[r²SCAN] strontium tellurite (SrTeO3) in P21/c, temp. 600 K: size of cubic forces relative to harmonic forces in per cent for classical thermal motion = 24, percentage contribution of four-phonon processes to the scattering of heat-carrying phonons = 21, Wigner coherence term as a percentage of total κL = 35
[r²SCAN] GdGaGe2O7 in P21/c, temp. 600 K: size of cubic forces relative to harmonic forces in per cent for classical thermal motion = 20, percentage contribution of four-phonon processes to the scattering of heat-carrying phonons = 10, Wigner coherence term as a percentage of total κL = 28
[r²SCAN] neodymium metaborate (NdB3O6) in C2/c, temp. 300 K: size of cubic forces relative to harmonic forces in per cent for classical thermal motion = 12, percentage contribution of four-phonon processes to the scattering of heat-carrying phonons = 10, Wigner coherence term as a percentage of total κL = 7
[r²SCAN] yttrium(III) nitride (YN) in P63/mmc, temp. 600 K: size of cubic forces relative to harmonic forces in per cent for classical thermal motion = 18, percentage contribution of four-phonon processes to the scattering of heat-carrying phonons = 8, Wigner coherence term as a percentage of total κL = 1